Pt$_4$Si (space group P4/nmm) by r²SCAN -> net spin moment 0.00 μB/atom
wurtzite boron phosphide by r²SCAN -> net spin moment 0.00 μB/atom
Sr$_4$FePtO$_8$ (space group Cmmm) by HSE06 -> net spin moment 0.00 μB/atom
barium manganate(V) (space group R$\bar{3}$m) by r²SCAN -> net spin moment 0.00 μB/atom